Calculated properties

1. Nb₂V₃Rh in No. 194: r2SCAN+SOC density of states within about 0.4 eV of the Fermi level 0.988 states/eV per atom
2. LaRu2Sb2, (101) film, about 8 Å thick (on the ordered crystal's own axes), with As for the outermost Sb: hybrid DFT (HSE06) net magnetic moment 0.21 μB per atom
3. W₇Cr₆ in No. 166: DFT-PBEsol (remark: without LO-TO splitting) highest zone-center phonon frequency 387 cm⁻¹
4. CrVMoO₇ in No. 2: PBEsol+DMFT largest lasting moment of a d shell in the paramagnet 2.870 μB, largest instantaneous moment of a d shell 3.035 μB
5. Sr2Rh4InAs3 in C222, Ru substituting for Rh (site 2 of 3), 1 in 12: hybrid DFT (HSE06) density of states within about 0.4 eV of the Fermi level 0.389 states/eV per atom
6. Cs2Te3 in Cmc21, (110) surface, 20.6 Å film: DFT (r2SCAN) electron affinity 3.18 eV
7. FeAl3 in P42/mnm: mBJ calculated band gap 0.23 eV
8. WAl in No. 129, (110)-oriented surface, 11.5 Å film: r2SCAN+SOC density of states within about 0.2 eV of the Fermi level 0.457 states/eV per atom
9. Ta4W3Mo in Pmmm, Nb substituting for Ta (next to 4 Mo and 4 W), 1 in 16: DFT (r2SCAN) substitution energy 0.13 eV
10. BaPt₄Ge₁₂ in No. 204, palladium incorporated on the platinum sublattice (Pd_{Pt}), 1 in 8: DFT (r2SCAN) substitution energy 0.59 eV
11. NbRu₂Al in No. 225, gold incorporated on the aluminum sublattice (Au_{Al}), 1 in 8: MACE-MPA-0 (machine-learned potential) substitution energy 2.71 eV
12. SrPb₂F₆ in No. 71, (001)-oriented surface, 6.2 Å film: r2SCAN+rVV10+SOC electron affinity 2.32 eV